formula & system & functional & remark & infrared intensity (per cell, field normal to the surface) [km/mol] \\
\hline
amorphous InGaZnO4 with 6.9 OH per nm² & band of the O-H stretch of hydrogen-bonded OH bonded to two Zn (one mode per cell) at the reacting site after the step O-HfCl3* + H2O → O-HfCl2(OH)* + HCl (earlier: HfCl4 binds at O-H and loses Cl as HCl), 1.2 nm² cell & r2SCAN+rVV10 & not checked against measurements; one small patch, and a learned potential made the glass; other bonds also changed, which the equation doesn't show; the product may have lower forms & 28 \\
(110)-oriented silicon with hydrogen surface termination outside the reaction site & band of the Si-H stretch of SiH bonded to three Si (4 modes per cell) beside the reacting site before the step SnCl4(g) → SnCl3* + Cl* (at two bonded surface atoms (bare Si and bare Si)), 1.3 nm² cell & r2SCAN+rVV10 & not checked against measurements & 39 \\
α-cristobalite SiO2(101) with 4.9 single silanols per nm² & band of the Si-O stretch of O bonded to Hf and Si (mixed with the Hf-O stretch of O bonded to Hf and Si; bend of OH bonded to Si; one mode per cell) at the reacting site after the step Si-O-H* + HfCl4 → Si-O-HfCl3* + HCl (earlier: SiCl4 binds at O-H and loses Cl as HCl, then H2O replaces the grafted group's Cl with OH, releasing HCl (three times)), 1.6 nm² cell & rev-vdW-DF2 & not checked against measurements; the product may have lower forms & 11 \\
β-Si$_3$N$_4$(0001) with surface densities of 6.0 nm⁻² for NH$_2$ and 6.0 nm⁻² for NH & band of the Hf-N stretch of N bonded to two C and Hf (mixed with the rock of CH3 bonded to N; one mode per cell) at the reacting site before the step N-Hf(NH2)(NMe2)2* + NH3 → N-Hf(NH2)2(NMe2)* + HNMe2 (earlier: Hf(NMe2)4 binds at N-H and loses NMe2 as HNMe2, then NH3 replaces the grafted group's NMe2 with NH2, releasing HNMe2), 1.5 nm² cell & r2SCAN+rVV10 & not checked against measurements & 0.3 \\
hydroxylated m-HfO$_2$($\bar{1}$11) with 2.3 terminal and 2.3 bridging OH groups per nm² & band of the antisymmetric Ru-C stretch of CH bonded to two C and Ru (one mode per cell) at the reacting site after the step O-H* + Ru(EtCp)(dmpd) → O-Ru(EtCp)* + Hdmpd (dmpd = 2,4-dimethylpentadienyl), 1.3 nm² cell & r2SCAN+rVV10 & not checked against measurements; the product may have lower forms & 0.2 \\
hydroxylated (0001) surface of α-Al$_2$O$_3$ at a bridging OH coverage of 15.3 nm⁻² & band of the bend of OH bonded to two Al (mixed with the Mo-F stretch of F bonded to Mo; the 4th highest in wavenumber of 4 such; one mode per cell) at the reacting site after the step O-H* + MoF6 → O-MoF5* + HF, 1.4 nm² cell & r2SCAN+rVV10 & not checked against measurements; the product may have lower forms; less sure, as it couples to atoms that were held & 0.2 \\
clean Rh(111) & band of the antisymmetric deformation of CH3 bonded to N (the lower in wavenumber of 2 such; 2 modes per cell) at the reacting site before the step NMe2* + H* → HNMe2 (earlier: HNMe2 dissociates at a bond to H), 1.0 nm² cell & DFT (PBEsol) & not checked against measurements & 0.0 \\